Calculated properties

Q: What does LAK ΔSCF on r2SCAN geometries give for a Ga atom (neighbours O at 1.88, 1.89, 1.93, 1.93 and 2.06 Å; nearest metal Zn at 2.96 Å; 2.49 Å from the defect) at interstitial H (charge +1; as a hydroxyl; nearest metals Ga at 2.3 Å, In at 2.5 Å, Ga at 2.5 Å, Zn at 2.6 Å and Ga at 2.7 Å) in non-crystalline InGaZnO4 formed by cooling at 270 kelvin per picosecond (remark: not checked against measurements; a learned potential made the glass; without the cell's charged background, about 0.2 eV higher per unit of positive charge)?
A: The EB(Ga 2p) − ⟨EB(Ga 2p, defect-free film)⟩ is 0.04 eV.